Computed values

Compound	System	Method	Remark	Intensity-weighted band center in the harmonic approximation [cm⁻¹]	Harmonic wavenumber ν̃ of the deuterated analogue (D instead of H) [cm⁻¹]
OH-terminated amorphous SiO₂ (4.1 OH nm⁻²)	band of the rock of CH2 bonded to C and N (mixed with the rock of CH3 bonded to C; the lower in wavenumber of 2 such; 3 modes per cell) at the reacting site before the step O-H* + O-Hf(NEtMe)3* → (O)2Hf(NEtMe)2* + HNEtMe (earlier: Hf(NEtMe)4 binds at O-H and loses NEtMe as HNEtMe), cell area 1.5 nm²	r2SCAN+rVV10	such values missed their lab check in r2SCAN+rVV10; one small patch, and a learned potential made the glass	794	587